First-principles data

IGZO (InGaZnO$_4$) in P2/m, monoclinic, Ga monovacancy neighboring Hf on the In site (V$_\text{Ga}$–Hf$_\text{In}$), ordered-cation cell, In site, coordination number 6 (O), d$_{avg}$ = 2.19 Å, M = 3 μB (q = +3), M = 2 μB (q = +2); DD-r²SCAN + one-dimensional multiphonon theory with HSE06 coupling (remark: the same atoms are lower as another defect; the spin is unsure; an unsure charge correction; from an extrapolated curve; other routes probably dominate; such values missed their lab check badly, and real capture can be far faster); electron trapping cross-section at 300 K, direct multiphonon mechanism, trap charge +3 before capture: 1.5e-19 cm²
4H-silicon carbide, interstitial N neighboring S on the C site (N$_\text{i}$–S$_\text{C}$), at the h site of C, total magnetic moment 0 μ_B for q = +1 and 1 μ_B for q = 0, metastable configuration for q = 0; DD-r²SCAN + one-dimensional multiphonon theory with HSE06 coupling (remark: one charge is never the lowest (negative U); from an extrapolated curve; near or past the s-wave limit, so it only shows fast capture; such values missed their lab check badly, and real capture can be far faster); electron trapping cross-section at 300 K, direct multiphonon mechanism, trap charge +1 before capture: 7.2e-13 cm²
HfZrO4 in Pc, vacancy of O next to a vacancy of Zr, on the O site with 2 Hf + 1 Zr neighbours at a mean 2.11 Å, net spin 1 μB at charge +1 and 0 μB at charge 0, in a metastable form at charge 0; r²SCAN + one-dimensional multiphonon theory with HSE06 coupling (remark: the host also self-traps holes; from an extrapolated curve; near or past the s-wave limit, so it only shows fast capture; such values missed their lab check badly, and real capture can be far faster); direct nonradiative multiphonon hole capture cross section at T = 300 K, initial charge state 0: 1.1e-14 cm²
wurtzite GaN in P63mc, O on N's site next to interstitial H, net spin 1 μB at charge +1 and 0 μB at charge 0, in a metastable form at charge +1; HSE06 + one-dimensional multiphonon theory (remark: one charge is never the lowest (negative U); the pair isn't bound at some charges; from an extrapolated curve; such values missed their lab check badly, and real capture can be far faster); direct nonradiative multiphonon hole capture cross section at T = 300 K, initial charge state 0: 4.4e-15 cm²; direct nonradiative multiphonon hole capture cross section at T = 150 K, initial charge state 0: 5.9e-15 cm²; direct nonradiative multiphonon hole capture cross section at T = 450 K, initial charge state 0: 3.7e-15 cm²; nonradiative hole capture coefficient at 300 K, direct multiphonon emission, for a centre initially in charge state 0: 4.5e-08 cm³/s; E$_a$ of the hole-capture cross-section σ$_p$(T) around 300 K (initial charge state q = 0): -0.01 eV